{"compound": "reaction AlH2(N(CH3)3)* → AlH2* + N(CH3)3* on Al-terminated γ-TiAl(110)", "method": "rev-vdW-DF2", "Al-N bond length in the transition state (breaking bond) [Å]": 3.04, "absolute value of the transition-state imaginary frequency, frozen slab [cm⁻¹]": 46, "net Bader charge of the adsorbate at the transition state [e]": -0.62, "ZPE correction to Ea,fwd [eV]": -0.05}
{"compound": "reaction Al(N(CH3)2)(dmap)* → Al(dmap)* + N(CH3)2* on Al/Ni-terminated NiAl(110)", "system": "dmap: 1-dimethylamino-2-propoxide", "method": "rev-vdW-DF2", "Al-N bond length in the transition state (breaking bond) [Å]": 3.16, "absolute value of the transition-state imaginary frequency, frozen slab [cm⁻¹]": 84, "net Bader charge of the adsorbate at the transition state [e]": -0.04, "ZPE correction to Ea,fwd [eV]": -0.06}
{"compound": "Al(N(CH3)3)* → Al* + N(CH3)3* on Al-terminated Al3Ti(110)", "method": "rev-vdW-DF2", "Al-N bond length in the transition state (breaking bond) [Å]": 3.14, "absolute value of the transition-state imaginary frequency, frozen slab [cm⁻¹]": 38, "net Bader charge of the adsorbate at the transition state [e]": 0.07, "ZPE correction to Ea,fwd [eV]": -0.06}
{"compound": "reaction Al(Me-amd)(CH3)2* → Al(CH3)2* + Me-amd* on Al-terminated θ-CuAl2(001)", "system": "Me-amd: N,N'-dimethylacetamidinate", "method": "rev-vdW-DF2", "Al-N bond length in the transition state (breaking bond) [Å]": 3.03, "absolute value of the transition-state imaginary frequency, frozen slab [cm⁻¹]": 40, "ZPE correction to Ea,fwd [eV]": 0.00}
{"compound": "Al(N(CH3)2)* dissociating to Al* + N(CH3)2* on CoAl(110) terminated by both Al and Co", "method": "rev-vdW-DF2", "Al-N bond length in the transition state (breaking bond) [Å]": 2.45, "absolute value of the transition-state imaginary frequency, frozen slab [cm⁻¹]": 219, "net Bader charge of the adsorbate at the transition state [e]": 0.24, "ZPE correction to Ea,fwd [eV]": -0.04}
{"compound": "the reaction Al(N(CH3)2)2(Cp)* → Al(N(CH3)2)(Cp)* + N(CH3)2* on Al/Sc-terminated Al3Sc(111)", "method": "rev-vdW-DF2", "Al-N bond length in the transition state (breaking bond) [Å]": 2.79, "absolute value of the transition-state imaginary frequency, frozen slab [cm⁻¹]": 122, "net Bader charge of the adsorbate at the transition state [e]": -1.28, "ZPE correction to Ea,fwd [eV]": -0.06}
{"compound": "reaction Al(N(CH3)2)(EtCp)* → Al(EtCp)* + N(CH3)2* on Al-terminated RuAl(100)", "method": "rev-vdW-DF2", "Al-N bond length in the transition state (breaking bond) [Å]": 3.27, "absolute value of the transition-state imaginary frequency, frozen slab [cm⁻¹]": 35, "net Bader charge of the adsorbate at the transition state [e]": -0.97, "ZPE correction to Ea,fwd [eV]": -0.05}
{"compound": "Al(Me-amd)(C2H5)* → Al(C2H5)* + Me-amd* on Al/Ir-terminated IrAl(110)", "system": "Me-amd: N,N'-dimethylacetamidinate", "method": "rev-vdW-DF2", "remark": "the saddle has no imaginary mode on a rigid slab", "Al-N bond length in the transition state (breaking bond) [Å]": 3.06, "net Bader charge of the adsorbate at the transition state [e]": 0.61, "ZPE correction to Ea,fwd [eV]": -0.02}